formula	space group	theory	result	experiment
hafnium niobium nitride (HfNb₇N₈)	Pmmm	PET-OMAD-S (machine-learned potential)	G_Hill 155.9 GPa; VRH Young's modulus 400.7 GPa	-
Sn3Ge3N8	Imm2	MACE-MPA-0 (machine-learned potential)	G_Hill 96.48 GPa; VRH Young's modulus 247.3 GPa; Poisson's ratio (Voigt–Reuss–Hill average) 0.282; empirical Vickers hardness estimate 14.57 GPa; longitudinal wave velocity of the polycrystalline aggregate 6.799 km/s; aggregate shear-wave velocity VS 3.748 km/s	-
platinum sulfide (PtS₂)	P-3m1	PBE+D3(BJ)	G_Hill 48.66 GPa; VRH Young's modulus 115.3 GPa; elastic modulus C11 230.1 GPa; elastic modulus C12 65.62 GPa; elastic modulus C13 31.77 GPa; elastic modulus C33 38.24 GPa	-
murdochite-type Mg₆MnO₈	-	MACE-MPA-0 (machine-learned potential)	G_Hill 91.66 GPa; VRH Young's modulus 224.1 GPa; elastic modulus C11 230.9 GPa; elastic modulus C12 86.51 GPa; elastic modulus C44 107.5 GPa; Poisson's ratio (Voigt–Reuss–Hill average) 0.223	-
iron nickel boride (Fe₂NiB₃)	Cmcm	MACE-MPA-0 (machine-learned potential)	G_Hill 135.3 GPa; VRH Young's modulus 340.4 GPa	-
Zn₃SeTe₂	P3m1	PET-OMAD-S+D3(BJ) (machine-learned potential)	G_Hill 24.74 GPa; VRH Young's modulus 64.97 GPa; elastic modulus C11 92.82 GPa; elastic modulus C12 45.31 GPa; elastic modulus C13 32.39 GPa; elastic modulus C33 115.3 GPa	-
ZrSSe	P3m1	PBE+D3(BJ)	G_Hill 20.98 GPa; VRH Young's modulus 52.74 GPa; elastic modulus C11 115.5 GPa; elastic modulus C12 22.92 GPa; elastic modulus C13 11.55 GPa	-
gallium aluminum arsenide (Ga₄AlAs₅)	R3m	PET-OMAD-S (machine-learned potential)	G_Hill 37.14 GPa; VRH Young's modulus 93.45 GPa	-
GeS₂	P4₂/nmc	PBE+D3(BJ)	G_Hill 18.39 GPa; VRH Young's modulus 46.66 GPa; relative total energy (I-42d phase taken as zero) 21.20 meV atom⁻¹	GeS2 (amorphous): shear modulus 8.9 GPa, Young's modulus 20 GPa
WS3	P6/mmm	PET-OMAD-S (machine-learned potential)	G_Hill 38.18 GPa; VRH Young's modulus 98.11 GPa; elastic modulus C11 151.4 GPa; elastic modulus C12 37.53 GPa; elastic modulus C13 25.33 GPa; elastic modulus C33 209.4 GPa	-
Al₅P₂As₃	R3m	MACE-MPA-0+D3(BJ) (machine-learned potential)	G_Hill 37.36 GPa; VRH Young's modulus 98.86 GPa; elastic modulus C11 151.5 GPa; elastic modulus C12 67.65 GPa; elastic modulus C13 58.43 GPa; elastic modulus C33 166.7 GPa	-
intermetallic Sr₂Mn₂ZnSn₃	I4mm	SevenNet-0 (machine-learned potential)	G_Hill 15.00 GPa; VRH Young's modulus 38.06 GPa; elastic modulus C11 50.08 GPa; elastic modulus C12 21.01 GPa; elastic modulus C13 17.36 GPa; elastic modulus C33 38.34 GPa	-